Computed values

O vacancy with added OH near the interface of nitrided SiO2 on the polar faces of 4H-SiC, 0.9 Å deep in nitrided amorphous SiO₂, counted from interface 1 (Si face (0001) of 4H-SiC) | TASK (remark: one site in one model; one charge is only metastable; a lower structure may be missing; the same calculation in HSE06 missed its lab check) | transition level above valence band of 4H-SiC (+1/0): 3.01 eV